Calculated properties

crystal  case  theory  remark  alloy formation energy referenced to the corresponding TiCrCl6 and TiCrBr6 sheets [meV/atom]
Br3 Cl3 Cr1 Ti1  two-dimensional crystal  DFT-LDA  doubtful: it includes the strain energy of another functional's geometry  -4.232